DFT results

cubic RhP3 (space group Im-3, no. 204), S_P, 1 in 24 by HSE => D(E) averaged from about 0.4 eV below to about 0.4 eV above EF 0.225 states/eV per atom
MnCo4 (space group I4/m), (110) surface, 11.6 Å film by r²SCAN => vacuum work function 4.52 eV
monoclinic SnZrCa2N4 (space group P2/m, no. 10), neutral Ca_i, 32-atom cell by HSE => calculated widest gap in the density of states around EF 1.856 eV, calculated E_gap (HOMO-LUMO) 0.157 eV
orthorhombic Ag2AsSe3 (space group Imm2, no. 44), (010) surface, 12.0 Å film by LDA => vacuum work function 5.46 eV
NbScGe, (001) film, about 7 Å thick (on the ordered crystal's own axes) by GGA-PBEsol => lattice parameter a 3.875 angstrom, mean distance to the closest neighbouring atom 2.767 angstrom, geometric thickness (center to center of the outermost atoms) 4.989 angstrom
rhombohedral CuNiSr2 (space group R3m, no. 160), neutral V_Ni, 28-atom cell by BEEF-vdW => D(E) averaged from about 0.4 eV below to about 0.4 eV above EF 0.695 states/eV per atom
monoclinic AuCdTi2 (space group P2_1/m, no. 11) by r²SCAN => average volume per atom 17.7 Å^3/atom
Ag2Al (space group C2/c), (001) surface, 11.5 Å film by HSE => calculated band gap Eg 0.00 eV
trigonal In3Pt2 (space group P-3m1, no. 164), Ir_In (6-fold site), 1 in 18 by LDA (remark: doubtful: it includes the strain energy of another functional's geometry) => substitution energy 2.40 eV
monoclinic Zn2Cd2STe3 (space group Pm, no. 6), neutral Te_Cd (next to 1 S and 3 Te), 32-atom cell by mBEEF => calculated widest gap in the density of states around EF 0.658 eV, calculated E_gap (HOMO-LUMO) 0.030 eV
BaSbSe2F (space group P21/c), sheet, 1 layer by r²SCAN+D3(BJ) => average electron effective mass 0.28 m₀
orthorhombic BiY2O2 (space group Fmmm, no. 69) by MACE-MPA-0 (machine-learned potential) => average volume per atom 20.5 Å^3/atom
In2BPAs2 (space group Imm2) by r²SCAN => average volume per atom 22.1 Å^3/atom
rhombohedral In3Al5Pt6Si (space group R3, no. 146) by r²SCAN => formation enthalpy -0.79 eV per atom
tetragonal AlGa2LaMg (space group I-4m2, no. 119), (100) surface, 4.3 Å film by v2-sregTM => D(E) averaged from about 0.2 eV below to about 0.2 eV above EF 0.669 states/eV per atom
tetragonal Al2CuIr2FeTi2 (space group P-4m2, no. 115), neutral V_Ti, 32-atom cell by LDA => D(E) averaged from about 0.4 eV below to about 0.4 eV above EF 0.477 states/eV per atom
monoclinic Pb2Sn2MgSe5 (space group Cm, no. 8) by HSE => mean Pb–neighbor distance (6 nearest neighbors) 3.075 angstrom, mean Sn–neighbor distance (6 nearest neighbors) 3.035 angstrom
RaO, (11-20) film, about 12 Å thick, with Ba for the outermost Ra by HSE => ionization potential (IP) 2.69 eV
orthorhombic In2NiY (space group Cmcm, no. 63), (001) surface, 14.5 Å film by HSE => D(E) averaged from about 0.2 eV below to about 0.2 eV above EF 0.561 states/eV per atom
tetragonal BeCN2 (space group I-4m2, no. 119) by GGA-PBEsol => bulk modulus B0 122 GPa
tetragonal Al4GaRhSc (space group P4/mmm, no. 123), neutral V_Al, 28-atom cell by HSE => D(E) averaged from about 0.4 eV below to about 0.4 eV above EF 0.294 states/eV per atom
Sc4SbAs3O12 (space group R3m) by HSE => average electron effective mass 0.86 m₀
In3Ga2PSb4 (space group Imm2), (010) surface, 8.8 Å film by LDA (remark: doubtful: it includes the strain energy of another functional's geometry) => surface energy 0.60 J/m^2
orthorhombic Sn4RhLa2 (space group Amm2, no. 38), (110) surface, 4.8 Å film by HSE12s => D(E) averaged from about 0.2 eV below to about 0.2 eV above EF 0.476 states/eV per atom